- AgMnF3 in I4/mcm, #140, start: r²SCAN: G₀W₀@r2SCAN G0W0 quasiparticle band gap (r2SCAN starting point) 3.09 eV, smallest direct QP gap between same-spin bands from single-shot GW on r2SCAN 3.14 eV, spin splitting of the conduction band edge (r2SCAN+G0W0) 0.00 eV, exchange splitting of the valence band maximum from G₀W₀ on top of r²SCAN 0.00 eV